| formula | symmetry | theory | result |
|---|---|---|---|
| Zr₅NiBi₃ | P6₃/mcm, No. 193 | r2SCAN+rVV10 | D_calc 9.77 g/cm³; decomposition energy (negative if stable) -49 meV per atom; cohesion energy 5.26 eV/atom; total DOS at the Fermi energy 0.69 per eV per atom |
| Pt₂Be₃ | I4/mmm, No. 139 | r2SCAN+rVV10 | transport spin polarisation P_t (negative for minority spin) 0.0 %; rms group velocity of electrons at the Fermi energy 5.99 10⁵ m/s; ħω_p (minimum over directions) 4.15 eV; resistivity–mean free path product 10.3 10⁻¹⁶ Ω m²; product of bulk resistivity and mean free path along the most favourable axis 8.0 10⁻¹⁶ Ω m²; product of bulk resistivity and mean free path along the least favourable axis 23.8 10⁻¹⁶ Ω m² |
| NaMn₂SbSe | I4mm, No. 107 | r²SCAN | electron effective mass for density of states calculations 1.97 m_0; lightest principal electron mass 0.99 m_0; heaviest principal electron mass 2.88 m_0; interband spacing to the next-higher band at the electron band edge 0.27 eV; valence-band DOS effective mass 1.81 m_0; effective hole mass m_h* along the direction of smallest mass 0.29 m_0 |
| NaTcSiO₆ | F4̄3m, No. 216 | HSE06 | calculated direct gap E_g^dir 1.17 eV |